DFT results

Calculations on Pt2Pd8Te [C2/m] with r2SCAN yield a bulk modulus of 186 GPa.

With r2SCAN, we obtain for La3OS3 [Pnma] a formation energy of -2.81 eV/atom.

Calculations on GeAs2Te4 [R-3m] with GW (G0W0@HSE06) yield a theoretical least direct gap of 0.64 eV, a quasiparticle weight at valence top of 0.78, a quasiparticle weight at conduction bottom of 0.78, a theoretical band gap with spin-orbit coupling of 0.32 eV and a theoretical least direct gap with spin-orbit coupling of 0.49 eV.

With r²SCAN+U, we obtain for Li2CrO2 [Immm] an electron effective mass of 1.40 m_e.

Calculations on Sc6As2SeS3 [C2/m] with r2SCAN yield a wavelength (dip in reflectance) of 630 nm and a reflectance (dip in reflectance) of 20 %.

With r2SCAN, we obtain for AlZn4Ag2 [R-3m] a unscreened plasma energy of free electrons of 7.43 eV, a least unscreened plasma energy over polarisations of 7.00 eV, a lowest plasmon of 11.25 eV, a plasmonic quality −ε1/ε2 at 633 nm of 2.0, a sunlight absorbed by an opaque piece of 14 % and a daylight through a 10 nm film of 16 %.

Calculations on Be2CaAs2 [P-3m1] with r²SCAN shifted to the HSE06 gap yield a theoretical onset above band gap of 1.21 eV, an onset of direct absorption at 10 per μm of 2.85 eV, a direct absorption at 589 nm of 0.045 per μm and an efficiency of an ideal solar cell 0.5 μm thick by direct absorption of 6.6 %.

Calculations on Ti5Ir3 [P4/mmm] with r2SCAN yield a formation energy of -0.81 eV/atom.